Simulation summary

crystal, symmetry, system, functional, remark, result
ordered SrTe0.2Se0.8 (110), I4/m, "terminated by a half layer of SrTe, with SrSe beneath, from the bulk band edges", r2SCAN+rVV10, -, electron affinity 2.59 eV
LaMoO4 (010), C2/c, "terminated by 2 O, with La beneath, from the bulk band edges", r2SCAN+U, -, electron affinity 4.02 eV
ScMgNi (001), Cmcm, "ScMgNi-terminated, with ScMgNi beneath", r2SCAN, -, outer atoms move out from slab middle (Sc) -0.05 Å; outer atoms move out from slab middle (Mg) 0.07 Å; outer atoms move out from slab middle (Ni) 0.02 Å
CuIn2PS2, I-4m2, In on Cu's site, r2SCAN with HSE06 band edges, further charges may be stable, transition level above valence band (+2/+1) 0.93 eV; transition level below conduction band (+2/+1) 0.04 eV; transition level above valence band (+1/0) 0.97 eV; transition level below conduction band (+1/0) 0.01 eV